r2SCAN meta-GGA gives MnCo$_4$Al$_5$ in #83 a shear modulus of 91 GPa and a Young's modulus of 227 GPa. r2SCAN meta-GGA predicts that the (2-1-13) surface of TiSnB2O3N2 in P312 has a surface energy of 1.2 J/m2. r2SCAN meta-GGA predicts that HgZr(BO3)2 in R-3 has a bulk modulus of 136 GPa. HSE06 hybrid DFT predicts that CmZnPO in #166 has a calculated least direct gap of 1.90 eV. r²SCAN+rVV10 gives a (10$\bar{1}$2)-oriented surface of RbScO$_2$ in #194 a surface energy of 0.9 J/m2. r²SCAN+rVV10 predicts that CdSn$_4$Te$_5$ in #166 has a calculated band gap of 0.0 eV. r2SCAN meta-GGA predicts that a (20$\bar{2}$1)-oriented surface of Nd$_2$CuGa$_3$ in #191 has a work function of 3.6 eV. HSE06 hybrid DFT predicts that y-yttrium disilicate has a calculated least direct gap of 7.18 eV and a calculated band gap with spin-orbit coupling of 7.07 eV.